DFT results

PBE+D3 run on Au2InSb3 (space group Imm2) finished: calculated band gap = 0.0 eV
vdW-DF run on TiPt3S6Se2 (space group P3m1), +2.4% biaxial strain in the (0001) plane, other dimensions held finished: calculated band gap = 0.0 eV